Calculated properties

1. CaMg2S3 (space group P-3m1): PET-MAD-S 1.6 (machine-learned potential) V/N 19.4 A^3/atom
2. MoCr7 (space group I4/mmm), (001) biaxial strain, ε = +1%: MACE-MPA-0 (machine-learned potential) V/N 12.6 A^3/atom